| Crystal | Space group | Case | Functional | Remark | Mean electron effective mass [electron masses] |
|---|---|---|---|---|---|
| Sc2TiSiO7 | Cm | - | PBEsol | doubtful | 3.05 |
| InSbSTe2 | R3m | sheet, 1 layer | PBE+D3(BJ) | doubtful: the gap is so narrow that the bands may be inverted | 0.25 |
| Ge1 Na4 O1 S5 Si1 | Cm | - | r2SCAN | - | 0.58 |
| Al2SeS | - | sheet | LDA | doubtful | 0.51 |
| Ge1 Hf2 N4 | Imma | - | GLLB-SC | - | 0.39 |
| CdMg3ZnTe5 | Pm | - | PBEsol | - | 0.13 |
| 2H β-GaSe | - | two-dimensional crystal, number of layers: 1 | LDA | - | 0.14 |
| Br2 Pb1 | Pnma | two-dimensional crystal, 2 layers thick | r2SCAN+rVV10 | - | 0.32 |